According to PBEsol, an AlZnCuCa(11-20) slab [R3m, no. 160] (film 8.5 angstroms in thickness) has a surface energy σ of 1.2 J/m2.

At the r2SCAN level, a Ni<sub>5</sub>Pt<sub>2</sub>Fe<sub>3</sub>(1 1 0) slab [P4/mmm, no. 123] (film 5.5 angstroms in thickness) shows a surface energy σ of 2.3 J/m2.

According to r2SCAN+SOC, a Mo<sub>2</sub>BC(0 0 1) slab [Cmcm, no. 63] (film 9.1 angstroms in thickness) (remark: doubtful: it includes the strain energy of another functional's geometry) has a surface energy σ of 3.1 J/m2.

According to HSE06, the (001) surface of orthorhombic CsO4I [Pnma] (21.6 Å film) has a surface energy σ of 0.1 J/m2.

At the vdW-DF3-opt1 level, a CaSrO<sub>4</sub>(0 1 0) slab [C2/m, no. 12] (film 9.5 angstroms in thickness) (remark: doubtful: it includes the strain energy of another functional's geometry) shows a surface energy σ of 0.8 J/m2.

According to HSE12, the (001) surface of LaRhSn2 [Cmcm] (9.2 Å film) (remark: doubtful: it includes the strain energy of another functional's geometry) has a surface energy σ of 1.1 J/m2.

According to r2SCAN, an IrScY(10-10) slab [P-62m, no. 189] (film 18.3 angstroms in thickness) has a surface energy σ of 1.2 J/m2.

At the r2SCAN level, the (001) surface of FeCoNi3 [Cmcm] (13.9 Å film) shows a surface energy σ of 2.6 J/m2.

At the MACE-MPA-0 (machine-learned potential) level, the (110) surface of La4AgAl [P4/mmm] (8.2 Å film) shows a surface energy σ of 0.7 J/m2.

At the r2SCAN+D4 level, a trigonal K<sub>2</sub>SiH<sub>6</sub>(11-20) slab (film 7.9 angstroms in thickness) (remark: doubtful: it includes the strain energy of another functional's geometry) shows a surface energy σ of 0.5 J/m2.

According to N12, an Ir<sub>2</sub>Si(0 0 1) slab [Pnma, no. 62] (film 15.3 angstroms in thickness) has a surface energy σ of 2.4 J/m2.

According to PBEsol, a Pd<sub>6</sub>SiSb<sub>2</sub>(10-10) slab [P-62m, no. 189] (film 12.1 angstroms in thickness) has a surface energy σ of 1.0 J/m2.

At the PBEsol level, an In<sub>3</sub>CuRh<sub>2</sub>La<sub>3</sub>(10-10) slab [P-62m, no. 189] (film 19.5 angstroms in thickness) shows a surface energy σ of 1.1 J/m2.

At the HSE06 level, a ZnAgNiLa<sub>2</sub>(0 0 1) slab [P2<sub>1</sub>/m, no. 11] (film 6.9 angstroms in thickness) (remark: doubtful: it includes the strain energy of another functional's geometry) shows a surface energy σ of 0.7 J/m2.

According to r2SCAN, a Co<sub>2</sub>BaSi<sub>2</sub>(1 0 0) slab [I4/mmm, no. 139] (film 7.8 angstroms in thickness) has a surface energy σ of 1.4 J/m2.

At the PBEsol level, an AlIn<sub>2</sub>BSb<sub>4</sub>(0 1 0) slab [Cm, no. 8] (film 6.4 angstroms in thickness) shows a surface energy σ of 0.4 J/m2.

At the SOGGA level, an InCuHf<sub>2</sub>(1 0 0) slab [I4/mmm, no. 139] (film 11.0 angstroms in thickness) (remark: doubtful: it includes the strain energy of another functional's geometry) shows a surface energy σ of 1.9 J/m2.

According to PBEsol+U+SOC, NdH2O2Cl(010) surface [P21/m] (5.7 Å thick film) (remark: doubtful: it includes the strain energy of another functional's geometry) has a surface energy σ of 0.7 J/m2.

At the PBEsol level, a CrTi<sub>4</sub>N<sub>5</sub>(1 1 0) slab [I4/mmm, no. 139] (film 8.4 angstroms in thickness) (remark: not the ground state) shows a surface energy σ of 1.5 J/m2.

According to r2SCAN+rVV10, a Co<sub>2</sub>CuAs<sub>2</sub>O<sub>8</sub>(0 0 1) slab [P-1, no. 2] (film 12.4 angstroms in thickness) has a surface energy σ of 0.6 J/m2.

At the PBEsol level, an In<sub>2</sub>Ag<sub>3</sub>La(10-10) slab [P6<sub>3</sub>/mmc, no. 194] (film 12.4 angstroms in thickness) shows a surface energy σ of 1.0 J/m2.

At the PET-OMAD-S (machine-learned potential) level, the (001) surface of Hf2Zn3 [Cmcm] (8.4 Å film) shows a surface energy σ of 1.7 J/m2.

According to LDA, a TlK<sub>2</sub>PO<sub>4</sub>(1 0 0) slab [Imm2, no. 44] (film 11.3 angstroms in thickness) (remark: doubtful: it includes the strain energy of another functional's geometry) has a surface energy σ of 0.5 J/m2.

According to LDA, an Ag<sub>2</sub>MgGeSe<sub>4</sub>(1 0 0) slab [I-4, no. 82] (film 11.9 angstroms in thickness) (remark: doubtful: it includes the strain energy of another functional's geometry) has a surface energy σ of 0.7 J/m2.

According to HSEsol, a Ni<sub>2</sub>HfB<sub>2</sub>(1 0 0) slab [I4/mmm, no. 139] (film 5.1 angstroms in thickness) (remark: doubtful: it includes the strain energy of another functional's geometry) has a surface energy σ of 3.4 J/m2.

According to HSE06, a ZrMgSe<sub>2</sub>(11-20) slab [P6<sub>3</sub>/mmc, no. 194] (film 9.3 angstroms in thickness) (remark: doubtful: it includes the strain energy of another functional's geometry) has a surface energy σ of 1.1 J/m2.

According to r2SCAN+SOC, an AuTi<sub>4</sub>C<sub>2</sub>As(11-20) slab [P-6m2, no. 187] (film 6.2 angstroms in thickness) (remark: doubtful: it includes the strain energy of another functional's geometry) has a surface energy σ of 2.1 J/m2.

At the HSE06 level, a Cr<sub>2</sub>FeSe<sub>4</sub>(1 1 0) slab [C2/m, no. 12] (film 10.2 angstroms in thickness) (remark: doubtful: it includes the strain energy of another functional's geometry) shows a surface energy σ of 0.3 J/m2.

At the PBEsol level, a CuSr<sub>2</sub>O<sub>2</sub>ClI(1 0 0) slab [I4mm, no. 107] (film 9.9 angstroms in thickness) shows a surface energy σ of 0.8 J/m2.

At the PET-OMat-S (machine-learned potential) level, a CoRhSrAs<sub>2</sub>(1 0 0) slab [I-4m2, no. 119] (film 5.9 angstroms in thickness) shows a surface energy σ of 0.9 J/m2.

At the PBEsol level, a RbO<sub>8</sub>(1 0 0) slab [C2/m, no. 12] (film 7.0 angstroms in thickness) shows a surface energy σ of 0.0 J/m2.

At the PBEsol level, the (11-20) surface of TiV2C2 [R-3m] (8.8 Å film) shows a surface energy σ of 3.6 J/m2.